With DFT (PBEsol), we obtain for the orthorhombic LiO2 (001) surface (film thickness 6.6 Å) a work function of 4.8 eV.

With DFT (PBE), we obtain for a neutral Ru vacancy (8-fold site) in Ti3Ta3Ru4Cu2 [P-3m1] (36-atom cell) an average DOS within approximately ±0.4 eV of the Fermi level of 0.643 states/eV per atom.